## monoclinic K2Cu2Cl3Br3 (Cm)
GGA-PBEsol results
mean distance from K to its 11 nearest neighbours: 3.479 Å